Simulation summary

compound; symmetry; case; functional; remark; result
Zr3Se4Te2; No. 12; -; MS1; doubtful: it includes the strain energy of another functional's geometry; formation energy from the elements -1.24 eV atom⁻¹
ordered Hf0.5Zr2.5Ru2; No. 123; -; optB88-vdW; -; mean density of states in a window of roughly ±0.4 eV centred on E_F 0.624 states/eV per atom
NbSe4; P4/mcc; (100) surface, 5.9 Å film; HSE06; doubtful; electron affinity (EA) 4.39 eV
In5P2As2Sb; Cm; -; PBE0; -; "calculated largest energy gap near the Fermi level 1.009 eV; calculated energy gap between occupied and unoccupied states 1.009 eV"
LaIrGe; No. 194; -; r²SCAN+SOC; doubtful: it includes the strain energy of another functional's geometry; formation energy from the elements -0.91 eV atom⁻¹
SrPd4Bi2; -; (001)-cut slab, thickness t ≈ 11 Å (ordered-cell indices), Sb substitution at the outermost Bi sites; r2SCAN; -; mean density of states in a window of roughly ±0.2 eV centred on E_F 0.586 states/eV per atom
TiV5; C2/m; (110) surface, 10.9 Å film; r2SCAN; -; mean density of states in a window of roughly ±0.2 eV centred on E_F 1.336 states/eV per atom
potassium hexachlorotechnetate(IV); -; (111)-cut slab, ≈11-Å-thick layer; PBEsol; -; mean density of states in a window of roughly ±0.2 eV centred on E_F 1.304 states/eV per atom
CaMgGa2Al; No. 119; -; LDA; -; mean density of states in a window of roughly ±0.2 eV centred on E_F 0.255 states/eV per atom
(10-10) Ag5Al surface; No. 189; film 12.8 angstroms in thickness; HSEsol; doubtful: it includes the strain energy of another functional's geometry; surface energy γ 1.11 J m-2
InGa3AlN5; No. 44; neutral vacancy on the N sublattice (site 1 of 5), 50 atoms per supercell; r2SCAN; -; "mean radial shift ⟨Δr⟩ of the defect's first neighbours (negative if inward) 0.032 angstrom; maximum host-atom displacement 0.129 angstrom"
(100) YRh2Zn4 surface; No. 136; film 11.0 angstroms in thickness; r²SCAN+SOC; doubtful: it includes the strain energy of another functional's geometry; surface energy γ 1.65 J m-2